DFT results

m-hafnia, Fe replacing Hf (Fe_Hf), charge +2, spin 3, about C1 symmetry, nucleus: O with 3 Hf at 2.14 to 2.21 Å, 2.91 Å from the atom with the most spin | PBEsol on HSE06 geometries (remark: a lower, rearranged state exists; not a gapped ground state in this method) | isotropic ¹⁷O hyperfine coupling a -4.22 MHz | axial ¹⁷O hyperfine coupling b (A∥ = a + 2b) -14.4 MHz | quadrupole coupling eQVzz/h of ¹⁷O -7.93 MHz | net spin on the atom (in its Voronoi cell) 0.555 electrons
α-quartz silica, N replacing O (N_O), charge +1, spin 1, about C1 symmetry, nucleus: O with 2 Si at 1.58 to 1.63 Å, 2.66 Å from the atom with the most spin | DD-PBE0 on HSE06 geometries (remark: HSE06, which gave the structure, may spread the hole too far) | isotropic ¹⁷O hyperfine coupling a -3.59 MHz | axial ¹⁷O hyperfine coupling b (A∥ = a + 2b) -1.93 MHz | quadrupole coupling eQVzz/h of ¹⁷O -5.19 MHz | net spin on the atom (in its Voronoi cell) 0.020 electrons